First-principles data

[r²SCAN on HSE06 geometries] alpha-alumina, Si–Si defect pair (Si_Al–Si_Al), charge +1, spin 1/2, about C1 symmetry, nucleus: O with 3 Al at 1.81 to 1.91 Å, 2.29 Å from the atom with the most spin (remark: this charge is never the stable one; in a test radical the isotropic part was over 25% off the all-electron value): a_iso(¹⁷O) = -111 MHz, A_dip(¹⁷O) (A∥ = A_iso + 2A_dip) = -13.0 MHz
[PBEsol on HSE06 geometries] monoclinic hafnium oxide, Sn–Y defect pair (Sn_Hf–Y_Hf), charge 0, spin 1/2, about C1 symmetry, nucleus: O with 3 Hf at 2.16 to 2.20 Å and 1 O at 2.23 Å, with the most spin: a_iso(¹⁷O) = -33.6 MHz, A_dip(¹⁷O) (A∥ = A_iso + 2A_dip) = -73.5 MHz, ¹⁷O nuclear quadrupole coupling e²Qq/h = -6.93 MHz, net spin within the atom's Voronoi cell = 0.469 electrons
[HSE06] monoclinic ZrO2 [P21/c], Ti on Zr's site next to interstitial F, charge -2, spin 1/2, about C1 symmetry, nucleus: O with 3 Zr at 2.13 to 2.20 Å and 1 Ti at 2.30 Å, 2.3 Å from the atom with the most spin: a_iso(¹⁷O) = -1.89 MHz, A_dip(¹⁷O) (A∥ = A_iso + 2A_dip) = -1.54 MHz, ¹⁷O nuclear quadrupole coupling e²Qq/h = 0.69 MHz, η = 0.77, net spin within the atom's Voronoi cell = 0.011 electrons, PAW-sphere p spin population of the atom = 0.002 electrons